Computed values

an N vacancy near the interface of Si3N4 on GaN(1-100), 1.6 Å into the GaN from interface 2, at a site bonded to 4 Ga by HSE06 (remark: one site in one model; a metastable level; not converged with the cell's size; this method missed its lab check) → Franck–Condon (vertical) charge transition level, +3 → +2, above the GaN valence band edge 1.90 eV, E$_{rel}$ (q: +3 → +2, after the vertical transition) 1.04 eV, ΔQ (+3/+2) 4.3 amu^½ Å
Ga vacancy near the interface of coherently strained Al$_{0.5}$Ga$_{0.5}$N on GaN(0001), 4.1 Å into the Al0.5Ga0.5N from interface 1, the Ga face, (0001), of GaN against Al0.5Ga0.5N, at a site bonded to 4 N by HSE06 (remark: one site in one model; this method missed its lab check) → Franck–Condon (vertical) charge transition level, 0 → -1, above the GaN valence band edge 2.03 eV, E$_{rel}$ (q: 0 → -1, after the vertical transition) 0.65 eV, Franck–Condon (vertical) charge transition level, -1 → 0, above the GaN valence band edge 0.81 eV, E$_{rel}$ (q: -1 → 0, after the vertical transition) 0.57 eV, ΔQ (0/-1) 1.8 amu^½ Å
interstitial oxygen near the interfaces of SiO$_{2}$ with the two polar faces of GaN, 0.2 Å into the GaN from interface 1, the Ga face, (0001), of GaN against SiO2, bonded to 2 Ga + 1 N at charge +2, bonded to 3 Ga at charge -2 by HSE06 (remark: one site in one model; a metastable level; this method missed its lab check; includes rebonding) → Franck–Condon (vertical) charge transition level, -1 → -2, above the GaN valence band edge 3.37 eV, E$_{rel}$ (q: -1 → -2, after the vertical transition) 1.28 eV, Franck–Condon (vertical) charge transition level, -2 → -1, above the GaN valence band edge 0.82 eV, E$_{rel}$ (q: -2 → -1, after the vertical transition) 1.27 eV, ΔQ (-1/-2) 15.3 amu^½ Å
Ga vacancy near the interface of coherently strained Al$_{0.25}$Ga$_{0.75}$N on GaN(0001), 3.6 Å into the GaN from interface 1, the Ga face, (0001), of GaN against Al0.25Ga0.75N, at a site bonded to 4 N by HSE06 (remark: one site in one model; a metastable level; the defect moves or rebonds away from this site; a broken-symmetry spin state; this method missed its lab check; includes rebonding) → Franck–Condon (vertical) charge transition level, +2 → +1, above the GaN valence band edge 1.99 eV, E$_{rel}$ (q: +2 → +1, after the vertical transition) 1.05 eV, ΔQ (+2/+1) 12.0 amu^½ Å